Simulation summary

tetragonal hafnium titanate (HfTiO₄) in I4̄m2, tetragonal
functional: LDA+U
remark: doubtful: it includes the strain energy of another functional's geometry
mixing energy relative to TiO₂ and HfO₂ in the I41/amd structure: 24.79 meV per atom